Simulation summary

Crystal	System	Method	Remark	Result
In-Ga-Zn oxide (amorphous, 1:3:6 metal atomic ratio)	O atom (bonded to 1 In, 1 Ga and 2 Zn; 2.45 Å from the defect) at an O vacancy holding one H (charge +1; as H on metal; the missing O was bonded to 2 Ga and 2 Zn; nearest metals Ga at 1.8 Å, Ga at 2.3 Å, Zn at 2.3 Å, Zn at 2.5 Å and Zn at 3.2 Å)	LAK on r²SCAN geometries	such values missed their lab check; a learned potential made the glass	¹⁷O quadrupole coupling constant (C_Q) 3.46 MHz
In-Ga-Zn oxide (amorphous, 3:1:2 metal atomic ratio)	O atom (bonded to 3 In and 1 Zn at 2.00 to 2.24 Å), quenched structure 4, no defects	LAK on r²SCAN geometries	such values missed their lab check; a learned potential made the glass; the sign means little, as η is near 1	¹⁷O quadrupole coupling constant (C_Q) -2.47 MHz
amorphous InGaZnO₄ with a low mass density of 5.53 g cm⁻³	O atom (bonded to 1 In, 1 Ga and 2 Zn at 1.86 to 2.25 Å), quenched structure 6, no defects	DFT-r2SCAN	such values missed their lab check; a learned potential made the glass; the sign means little, as η is near 1	¹⁷O quadrupole coupling constant (C_Q) 3.08 MHz; EFG asymmetry parameter η 0.97
In-Ga-Zn oxide (amorphous, 1:4:1 metal atomic ratio)	O atom (bonded to 2 Ga and 1 Zn; 2.93 Å from the defect) at an O vacancy holding one H (charge +1; as H on metal; the missing O was bonded to 3 Ga; nearest metals Ga at 1.8 Å, Ga at 2.3 Å, Ga at 2.8 Å, Ga at 3.0 Å and Ga at 3.1 Å)	HSE06 on r²SCAN geometries	such values missed their lab check; a learned potential made the glass	¹⁷O quadrupole coupling constant (C_Q) 4.00 MHz
amorphous indium-gallium oxide (1:1 In:Ga)	O atom (bonded to 2 In and 1 Ga; 3.21 Å from the defect) at an O vacancy holding one H (charge +1; as H on metal; the missing O was bonded to 3 In; nearest metals In at 2.0 Å, In at 2.2 Å, In at 2.5 Å, Ga at 3.4 Å and In at 3.4 Å)	DFT-r2SCAN	such values missed their lab check; a learned potential made the glass	¹⁷O quadrupole coupling constant (C_Q) 3.44 MHz; EFG asymmetry parameter η 0.74
In-Ga-Zn oxide (amorphous, 2:1:2 metal atomic ratio)	O atom (bonded to 2 In, 1 Ga and 1 Zn; 3.85 Å from the defect) at an O vacancy (charge +2; the missing O was bonded to 2 In, 1 Ga and 1 Zn; nearest metals Ga at 2.1 Å, Zn at 2.4 Å, In at 2.4 Å, In at 2.6 Å and Ga at 3.2 Å)	HSE06 on r²SCAN geometries	such values missed their lab check; a learned potential made the glass	¹⁷O quadrupole coupling constant (C_Q) -1.87 MHz
In-Ga-Zn oxide (amorphous, 1:1:2 metal atomic ratio)	O atom (bonded to 2 In, 1 Ga and 1 Zn; 3.72 Å from the defect) at interstitial H (charge +1; as a hydroxyl; nearest metals Zn at 2.3 Å, In at 2.5 Å, Zn at 2.6 Å, In at 2.7 Å and Zn at 3.2 Å)	LAK on r²SCAN geometries	such values missed their lab check; a learned potential made the glass	¹⁷O quadrupole coupling constant (C_Q) 2.69 MHz
amorphous indium-gallium oxide (3:1 In:Ga)	O atom (bonded to 4 In; 3.98 Å from the defect) (the lower in coupling of 2 such) at an O vacancy holding two H (charge +2; as one H on metal and a hydroxyl; the missing O was bonded to 1 In and 2 Ga; nearest metals Ga at 1.7 Å, Ga at 2.2 Å, In at 2.4 Å, In at 3.2 Å and Ga at 3.4 Å)	HSE06 on r²SCAN geometries	such values missed their lab check; a learned potential made the glass; includes a lasting rearrangement of the glass	¹⁷O quadrupole coupling constant (C_Q) -1.43 MHz
amorphous Ga-Zn oxide (Ga:Zn = 5:1)	O atom (bonded to 2 Ga and 1 Zn; 3.12 Å from the defect) at interstitial H (charge +1; as a hydroxyl; nearest metals Zn at 2.4 Å, Ga at 2.6 Å, Ga at 2.6 Å, Zn at 2.8 Å and Zn at 2.8 Å)	DFT-r2SCAN	such values missed their lab check; a learned potential made the glass	¹⁷O quadrupole coupling constant (C_Q) 5.89 MHz; EFG asymmetry parameter η 0.47
amorphous In-Ga-Zn oxide (In:Ga:Zn = 1:1:4)	O atom (bonded to 1 In and 3 Zn; 2.91 Å from the defect) at an O vacancy (charge 0; the missing O was bonded to 1 In, 1 Ga and 1 Zn; nearest metals Ga at 1.4 Å, Zn at 1.5 Å, In at 2.8 Å, Ga at 3.3 Å and Zn at 3.5 Å)	HSE06 on r²SCAN geometries	such values missed their lab check; a learned potential made the glass	¹⁷O quadrupole coupling constant (C_Q) -3.51 MHz
In-Ga-Zn oxide (amorphous, 5:1:3 metal atomic ratio)	O atom (bonded to 3 In and 1 Zn; 3.49 Å from the defect) at an O vacancy holding one H (charge -1; as H on metal; the missing O was bonded to 3 In and 1 Zn; nearest metals In at 1.9 Å, Zn at 2.3 Å, In at 2.3 Å, In at 2.5 Å and In at 3.7 Å)	HSE06 on r²SCAN geometries	such values missed their lab check; a learned potential made the glass; it may ionize in a larger cell; metals trap two of the electrons, and in HSE06 such forms are almost never as stable as charge +1	¹⁷O quadrupole coupling constant (C_Q) 2.35 MHz
In-Ga-Zn oxide (amorphous, 1:2:1 metal atomic ratio)	O atom (bonded to 1 In and 2 Ga; to 1 In, 2 Ga and 1 Zn without the defect; 3.45 Å from the defect) at interstitial H (charge +1; as a hydroxyl; nearest metals Zn at 2.3 Å, Ga at 2.5 Å, In at 2.7 Å, Zn at 2.8 Å and Ga at 3.0 Å)	DFT-r2SCAN	such values missed their lab check; a learned potential made the glass; includes a lasting rearrangement of the glass	¹⁷O quadrupole coupling constant (C_Q) 6.45 MHz; EFG asymmetry parameter η 0.34
In-Ga-Zn oxide (amorphous, 3:1:1 metal atomic ratio)	O atom (bonded to 2 In, 1 Ga and 1 Zn; 3.13 Å from the defect) at an O vacancy holding one H (charge +1; as H on metal; the missing O was bonded to 2 In and 1 Zn; nearest metals In at 1.8 Å, Zn at 1.9 Å, In at 2.1 Å, In at 3.3 Å and Zn at 3.4 Å)	DFT-r2SCAN	such values missed their lab check; a learned potential made the glass; includes a lasting rearrangement of the glass	¹⁷O quadrupole coupling constant (C_Q) -2.40 MHz; EFG asymmetry parameter η 0.27
non-crystalline Ga₂O₃	O atom (bonded to 3 Ga; 3.49 Å from the defect) at an O vacancy (charge +2; the missing O was bonded to 3 Ga; nearest metals Ga at 2.2 Å, Ga at 2.4 Å, Ga at 2.7 Å, Ga at 3.4 Å and Ga at 3.5 Å)	DFT-r2SCAN	such values missed their lab check; a learned potential made the glass	¹⁷O quadrupole coupling constant (C_Q) 5.46 MHz; EFG asymmetry parameter η 0.55
In-Ga-Zn oxide (amorphous, 4:2:3 metal atomic ratio)	O atom (bonded to 1 In and 2 Ga; 3.60 Å from the defect) at interstitial H (charge -1; as H on metal; nearest metals Zn at 1.6 Å, Zn at 2.0 Å, Ga at 2.5 Å, In at 3.2 Å and In at 3.2 Å)	DFT-r2SCAN	such values missed their lab check; a learned potential made the glass; usually not the lowest form at this charge	¹⁷O quadrupole coupling constant (C_Q) -4.92 MHz; EFG asymmetry parameter η 0.65
non-crystalline In₂O₃	O atom (bonded to 3 In; 2.97 Å from the defect) at an O vacancy (charge +2; the missing O was bonded to 4 In; nearest metals In at 2.2 Å, In at 2.4 Å, In at 2.4 Å, In at 2.7 Å and In at 4.0 Å)	DFT-r2SCAN	such values missed their lab check; a learned potential made the glass	¹⁷O quadrupole coupling constant (C_Q) 6.02 MHz; EFG asymmetry parameter η 0.12